Calculated properties

Q: What does LDA on r2SCAN+rVV10 geometries give for a free-standing (011) film of 8 cation layers cut from polar orthorhombic (Pca21) Hf0.5Zr0.5O2 (polar axis c, Hf and Zr in alternate planes, with 2 × (F⁻ added on the positive face and O replaced by F on the negative face) per 37 Å² cell, faces named by its polarization as cut) (remark: not checked against measurements)?
A: The relative energy of the parent bulk polymorph, referenced to bulk monoclinic P21/c is 43.3 meV per cation.

Task: estimate the r2SCAN result for an O atom (bonded to 2 In and 1 Ga; 2.70 Å from the defect) at an O vacancy holding two H (charge 0; as two H on metals; the missing O was bonded to 2 Ga and 2 Zn; nearest metals Ga at 1.8 Å, Zn at 2.1 Å, Ga at 2.7 Å, Zn at 2.7 Å and Zn at 3.6 Å) in low-density amorphous InGaZnO4 (5.24 g/cm³) (remark: such values missed their lab check; a learned potential made the glass; includes a lasting rearrangement of the glass).
Answer: C_Q (e²qQ/h) of ¹⁷O 4.49 MHz and electric-field-gradient (EFG) asymmetry η 0.59

Q: What does transition-state theory on optB88-vdW//r2SCAN+rVV10 give for the reaction HfCp(NMe2)3 → C11H22HfN3* + H* (by C-H scission; HfCp(NMe2)3 = (cyclopentadienyl)tris(dimethylamido)hafnium) at a full inhibitor layer of methanethiol (bound by MeSH → CH3S* + ½ H2; 6.1 per nm²) on clean Cu(111) (A = 1.48 nm², P = 10 Pa) (remark: not checked against measurements; assumes that the H is carried off; other bonds change too; the inhibitors move aside, over an unknown barrier; with estimated vibrations)?
A: The log10(net TOF / s⁻¹) at 150 °C, without competing reactions is -17.4, the log10(net TOF / s⁻¹) at 250 °C, without competing reactions is -14.6 and the log10(net TOF / s⁻¹) at 350 °C, without competing reactions is -12.6.

Task: estimate the ωB97M-V//ωB97X-D3(BJ) result for the ionizing collision of an electron with a free GeO(OH) molecule producing Ge(OH) + O⁺ + 2e (remark: not checked against measurements).
Answer: thermodynamic threshold energy at 0 K 17.82 eV

Q: What does ωB97M-V/SMD//B3LYP-D4 with no outer waters give for Mg(OH)(H2O)5⁺ (aq) (octahedral, S = 0)?
A: The IAO charge on Mg is 1.65 e, the mean q_IAO per H₂O ligand is 0.05 e, the hydroxo ligand charge q(OH) from IAO population analysis is -0.90 e and the partial charge on the most positive H atom from intrinsic atomic orbital analysis is 0.431 e.

Q: What does LAK give for one La atom replacing Ti in the TiN(111)/o-Hf0.5Zr0.5O2/TiN(111) structure with 5.6 added O per nm² (electrode plane in contact with the oxide, interface 1, first shell of 3 N + 3 O, defect coverage 6.3×10¹³ cm⁻²) (remark: one site in one model; the oxide holds a little charge at the Fermi level; only its sign was checked against measurements)?
A: The shift in electron barrier height (positive if the EWF increases) is 0.17 eV.

Q: What does r2SCAN+rVV10 give for Y-doped wurtzite GaN with Y on 8.33% of cation sites ((0001) epitaxial film, -3% biaxial strain, alloy modeled by one Ga44Y4N48 SQS)?
A: The effective coordination number of gallium is 4.0, the mean bond length of gallium atoms is 1.926 angstrom, the effective coordination number of yttrium is 4.0, the mean bond length of yttrium atoms is 2.170 angstrom, the effective coordination number of nitrogen is 3.9 and the mean bond length of nitrogen atoms is 1.934 angstrom.

Task: estimate the HSE06 result for Bi_Mg in MgO (magnesium monoxide) (remark: spin-orbit coupling matters here, and is left out; the host's gap may be too narrow).
Answer: transition level ε(0/+) measured from the VBM 5.96 eV, transition level ε(0/+) measured down from the CBM 0.58 eV, transition level ε(−/0) measured from the VBM 6.20 eV and transition level ε(−/0) measured down from the CBM 0.34 eV

Task: estimate the rev-vdW-DF2 result for the Rh(111) surface with adsorbed Rh(acac)3 (acac: acetylacetonate) (remark: this method missed its lab check on binding energies).
Answer: adsorption Gibbs free energy ΔG_ads(T, p) at T = 200 °C and p = 10 Pa, harmonic approximation -0.72 eV, adsorption Gibbs free energy ΔG_ads(T, p) at T = 300 °C and p = 10 Pa, harmonic approximation -0.33 eV and adsorption Gibbs free energy ΔG_ads(T, p) at T = 400 °C and p = 10 Pa, harmonic approximation 0.05 eV

Q: What does optB88-vdW//rev-vdW-DF2 give for SiH3I on (010)-oriented NiSi with a mixed Ni/Si terminating layer (crystal axes chosen so that b < a < c) (remark: the same calculation in rev-vdW-DF2 missed its lab check on binding energies; some starts fell apart, so it may be short-lived)?
A: The adsorption Gibbs free energy ΔG_ads(T, p) at T = 200 °C and p = 10 Pa, harmonic approximation is 0.21 eV, the adsorption Gibbs free energy ΔG_ads(T, p) at T = 300 °C and p = 10 Pa, harmonic approximation is 0.47 eV and the adsorption Gibbs free energy ΔG_ads(T, p) at T = 400 °C and p = 10 Pa, harmonic approximation is 0.73 eV.

Task: estimate the r2SCAN on HSE06 geometries result for Al_C in cubic C (carbon) (space group No. 227) (charge +1, spin 1, about C3v symmetry, nucleus: C with 3 C at 1.51 Å and 1 Al at 1.76 Å, 2.93 Å from the atom with the most spin) (remark: probably depends on the cell's size).
Answer: spin density integrated over the atom's Voronoi cell 0.007 electrons

Q: What does DD-PBE0 on HSE06 geometries give for Zr_Al in α-aluminum(III) oxide (charge -1, spin 1, about C3 symmetry, nucleus: Al with 6 O at 1.81 to 1.99 Å, 3.63 Å from the atom with the most spin, mean of 3 alike) (remark: the isotropic part lacks core polarization)?
A: The a_iso(²⁷Al) is 10.5 MHz and the axial part b of the aluminum-27 hyperfine interaction (A∥ = A_iso + 2b) is 0.61 MHz.